| Crystal | Symmetry | System | Method | Remark | Binding energy (positive for attraction) [eV] |
|---|---|---|---|---|---|
| Cu | Fm-3m, #225 | pair of Si atoms, each substituting for Cu,, 108-site supercell, 2.72 Å apart, on lattice sites 2.53 Å apart, sharing 4 host neighbours | PBEsol on rescaled r2SCAN geometries | the same calculation in r2SCAN missed its lab check on indium's pairs in Cu and Ag | -0.209 |